Simulation summary

AcPd₂Si₂ [C2/c] was studied in r2SCAN, from the Fermi surface, where its mean intraband plasma frequency equals 3.68 eV.
Within r2SCAN, CrNi₆In [P4/mmm] is found to have a ΔEf of -0.01 eV/atom.
CsTe₄Se₂ [P1] was studied in perturbation theory (r2SCAN), where its high-frequency dielectric constant used as input to AMSET equals 10.3.
Within rev-vdW-DF2, Ta₂Se [P4/nmm] is found to have a ΔEf of -0.46 eV/atom.
calcium monoaluminate (CaAl₂O₄) [P2₁/m] was studied in r2SCAN, where its shear modulus of elasticity equals 100 GPa and its elastic modulus equals 251 GPa.
Within r2SCAN with the gap of HSE06, with independent particles, LaAgSe₂ [P2₁/c] is found to have a highest principal refractive index n_max (1310 nm) of 2.96.
TaVO₄ [I4₁md] was studied in Boltzmann equation in r2SCAN, where its proportion of κL due to wave-like phonon tunnelling at 300 K (Boltzmann equation, r2SCAN) equals 4.95 % and its mode-averaged phonon linewidth normalized by frequency at 300 K with the r2SCAN meta-GGA equals 1.8 %.
Within r2SCAN+rVV10, the (011̄3) Mg₃SeS₂ surface [P3̄m1] is found to have an E_surf of 0.72 J/m^2.
Within r2SCAN, La4Re6O19 [I23] is found to have a net spin moment of 0.00 Bohr magnetons per atom.
the (101̄3) MnCo₃Ge₂ surface [P3̄m1] was studied in r2SCAN, where its E_surf equals 1.62 J/m^2.
Within Eliashberg theory (on r2SCAN's linear response, with PBEsol's spin-orbit correction), TaW3 [Immm] is found to have an electronic heat capacity coefficient calculated with r2SCAN, after any correction for spin-orbit interaction of 4.01 mJ/(mol K²), a Tc (anisotropic Eliashberg, r2SCAN, any SOC correction included) of 0.0 K, an electron-phonon coupling strength from r²SCAN with any correction for spin-orbit interaction of 0.18, an isotropic Eliashberg Tc (r2SCAN, SOC-corrected where applicable) of 0.0 K, a product λ⟨ω²⟩ of EPC constant and mean square phonon frequency of 71 meV² and an ω_log (r2SCAN, with any SOC correction) of 18.2 meV.
BaSmAl4 [F-43m] was studied in anisotropic Eliashberg theory in PBEsol, where its critical temperature within the anisotropic Migdal–Eliashberg formalism equals 1.0 K.
Na₁₃Cd₃ [Amm2] was studied in r2SCAN+rVV10, from the optical spectrum, where its Drude plasma frequency equals 3.73 eV.
PtAg₈ [I4/mmm] was studied in r2SCAN, where its bulk modulus B equals 117 GPa.
YHf₂N₃ [P3̄m1] was studied in r2SCAN, where its shear modulus of elasticity equals 169 GPa and its elastic modulus equals 412 GPa.
Within r2SCAN, KTaOBr₄ [C2] is found to have a shear modulus of elasticity of 10 GPa and an elastic modulus of 24 GPa.
Within HSE06, on the structure from r2SCAN+U, of the electrons alone, at long wavelengths, cobalt(III) phosphate (CoPO₄) [Cc] is found to have an index of refraction calculated with HSE06 of 1.773 and a birefringence Δn calculated with HSE06 of 0.066.
AgCuInGaTe₄ [I4̄] was studied in r2SCAN+rVV10, where its ΔEf equals -0.32 eV/atom.
orthorhombic InS [Pnnm] was studied in r2SCAN+rVV10, where its lattice thermal conductivity κa at 300 K from r2SCAN BTE calculations equals 3.38 W/mK, its κ_lat,b (300 K, BTE, r2SCAN) equals 5.65 W/mK, its lattice thermal conductivity κL in the c direction at 300 K from the phonon BTE with the r2SCAN functional equals 7.94 W/mK, its r2SCAN BTE mean free path Λ50 at 50% thermal conductivity accumulation at 300 K equals 81.0 nm, its directionally averaged lattice thermal conductivity κl at 300 K for a monoisotopic composition (Peierls–Boltzmann equation, r2SCAN) equals 5.67 W/mK and its 4-phonon to total scattering rate ratio for heat-carrying modes (phonon BTE, r2SCAN, 300 K) equals 7.3 %.
copper(II) niobate (CuNb₂O₆) [Pbcn] was studied in derived from Berry phases for the Born charges (r2SCAN+U), where its largest principal value of Z*(Nb) equals 7.10 e.
Sc₄TiN₅ [I4/m] (spin-orbit: if heavy) was studied in r2SCAN, where its ω_log (r2SCAN, with any SOC correction) equals 38.9 meV, its London magnetic penetration depth of the defect-free crystal (r2SCAN plus any SOC correction) equals 57 nm, its clean-limit coherence length (r2SCAN, with any SOC correction) equals 4502 nm and its electron–phonon coupling constant times mean square phonon energy (r2SCAN, including any spin–orbit correction) equals 748 meV².
Sc₅O₇ [C2/m] was studied in r2SCAN, where its ρ(300 K) for 8 nm × 8 nm wire (r2SCAN, SOC-corrected where applicable) equals 42.7 μΩ cm, its Drude momentum relaxation time of electrons at 300 K in r2SCAN, with any spin-orbit coupling correction included equals 14.2 fs, its phonon-limited resistivity at 77 K from the Ziman formula (r2SCAN, including any spin-orbit correction) equals 2.86 μΩ cm, its unscreened plasma frequency (r2SCAN, spin-orbit corrected where applicable) equals 2.48 eV, its temperature coefficient of the phonon-limited resistivity at 300 K equals 0.480 % per K and its ρ_max/ρ_min over directions (r2SCAN, SOC-corrected where applicable) equals 6.27.
ordered MgSe₀.₅S₀.₅ [P4̄m2] was studied in r2SCAN, where its electronic contribution to the dielectric constant from r2SCAN equals 4.01.
Within HSE06, Ag₂GaAlTe₄ [I4̄] is found to have a κL along the highest-κL direction (BTE, HSE06, 300 K) of 2.03 W/mK.
Within r2SCAN, CaCuAs [P6₃/mmc] is found to have a density of 4.99 g/cm^3, a ΔE vs. competing phases of -92 meV/atom and an E_coh per atom of 3.90 eV/atom.
Within r2SCAN, Ti4C3O [R-3m] is found to have a density of 5.00 g/cm^3, a ΔE vs. competing phases of 31 meV/atom, an E_coh per atom of 7.02 eV/atom and a DOS at EF of 0.35 per eV per atom.
Within r2SCAN, LaCuSb₂ [P4/nmm] is found to have a ΔEf of -0.83 eV/atom.
ZrSnO₄ [Cmmm] was studied in strained cells' levels (r2SCAN, without spin-orbit coupling), where its valence-band deformation potential equals 2.0 eV.
MnRhAl2 [P4/mmm] was studied in r2SCAN, where its shear modulus of elasticity equals 95 GPa and its elastic modulus equals 229 GPa.
ScTa(PO₄)₂(SO₄) [Cc] was studied in r2SCAN with independent particles and HSE06's gap, where absorption reaches 1 per μm, where its absorption onset (α = 1 μm⁻¹) equals 5.21 eV.
NbO2F [Cc] was studied in r2SCAN, where its shear modulus of elasticity equals 43 GPa and its elastic modulus equals 79 GPa.
ZrFe₃Ge₂ [P6₃/mmc] was studied in r2SCAN, where its ΔEf equals -0.31 eV/atom.